Computed values

compound  symmetry  system  method  result
tetragonal intermetallic Hf3Pd5  P4/mmm, #123  -  BEEF-vdW  density of states within about 0.2 eV of the Fermi level 0.539 states/eV per atom; shear modulus (Hill average) 51.64 GPa; Young's modulus (Hill average) 139.1 GPa; elastic constant C11 194.9 GPa; elastic constant C12 149.0 GPa; elastic constant C13 108.3 GPa
TiAu4  I4/m  +1% uniaxial strain along [100]  PBEsol  density of states within about 0.2 eV of the Fermi level 0.659 states/eV per atom; energy relative to the unstrained cell 0.440 meV/atom; uniaxial stress, positive in tension 0.977 GPa